AlN(101̄0):OH,H (OH on each top Al, H on each top N), recoil ejection of H from the surface, 6.419 eV primary knock-on atom H in the topmost position, 1 H–O bond to the slab, directed along the normal toward vacuum, 0.93 nm² cell, 0 K, one simulation | r2SCAN molecular dynamics | attractive force drawing H back to the surface after 1.61 fs 5.51 eV/Å | attractive force drawing H back to the surface after 3.69 fs 5.07 eV/Å | attractive force drawing H back to the surface after 7.36 fs 1.44 eV/Å | attractive force drawing H back to the surface after 15.4 fs -0.03 eV/Å | attractive force drawing H back to the surface after 23.04 fs 0.03 eV/Å | attractive force drawing H back to the surface after 32.24 fs 0.02 eV/Å
GaN(0001), with H on three in four of the top Ga atoms, recoil ejection of H from the surface, 3.63 eV primary knock-on atom H in the topmost position, 1 H–Ga bond to the slab, directed along the normal toward vacuum, 1.05 nm² cell, 0 K, one simulation | r2SCAN molecular dynamics | attractive force drawing H back to the surface after 2.15 fs 2.70 eV/Å | attractive force drawing H back to the surface after 4.93 fs 2.24 eV/Å | attractive force drawing H back to the surface after 9.04 fs 0.79 eV/Å | attractive force drawing H back to the surface after 13.83 fs 0.39 eV/Å